First-principles data

When the gas-phase reaction [B(OSiMe3)3]2 → 2 B(OSiMe3)3 is calculated with PBE0-D3(BJ) (remark: not checked against measurements; the dimer is a loose pair), the dissociation enthalpy ΔH at 298 K is 37.9 kJ mol⁻¹ and the reaction entropy change at 298 K, 1 bar is 210 J/(mol K).